Computed values

## Sn2GeSiO8 [I-4]
PBEsol results
density: 6.395 g/cm³
mean distance to the nearest neighbour: 1.787 Å
lattice constant a: 4.757 Å
lattice constant c: 10.70 Å
mean distance from Sn to its 8 nearest neighbours: 2.199 Å

## MnCo2Pd3Ni6 [Pm]
PBEsol results
density: 9.928 g/cm³
mean distance to the nearest neighbour: 2.472 Å
lattice constant a: 5.118 Å
lattice constant b: 3.601 Å
lattice constant c: 8.075 Å
β of the conventional cell: 108.4 °

## KLiBi₂Al₂Ta₂O₁₂ [I4mm]
PBE results
density: 7.278 g/cm³
mean distance to the nearest neighbour: 2.040 Å
lattice constant a: 5.596 Å
lattice constant c: 15.62 Å
mean distance from K to its 12 nearest neighbours: 2.826 Å
mean distance from Li to its 12 nearest neighbours: 2.695 Å

## Mg₄Ir₁₀CoNiB₄ [P4/m]
PBEsol results
density: 14.46 g/cm³
mean distance to the nearest neighbour: 2.276 Å
lattice constant a: 9.315 Å
lattice constant c: 2.887 Å
mean distance from Ni to its 8 nearest neighbours: 2.535 Å
mean distance from Co to its 8 nearest neighbours: 2.544 Å

## Hf3Si3N8 [C2]
PBEsol results
density: 7.536 g/cm³
mean distance to the nearest neighbour: 1.798 Å
lattice constant a: 9.241 Å
lattice constant b: 7.334 Å
lattice constant c: 6.576 Å
β of the conventional cell: 133.6 °

## Li₂MnFeV₂O₈ [C2/m]
PBEsol results
remark: doubtful
density: 3.927 g/cm³
lattice constant b: 5.701 Å
lattice constant c: 6.193 Å
mean distance from Fe to its 6 nearest neighbours: 2.077 Å

## Mg₂Zn₄S₃Te₃ [Cm]
r²SCAN results
density: 4.331 g/cm³
mean distance to the nearest neighbour: 2.448 Å
lattice constant a: 7.177 Å
lattice constant b: 12.43 Å
lattice constant c: 6.781 Å
β of the conventional cell: 90.16 °

## Sn4S6TeSe [R3m]
PBEsol results
density: 4.886 g/cm³
mean distance to the nearest neighbour: 2.616 Å
lattice constant a: 7.595 Å
lattice constant c: 17.83 Å
mean distance from Se to its 3 nearest neighbours: 2.710 Å
mean distance from Te to its 3 nearest neighbours: 2.881 Å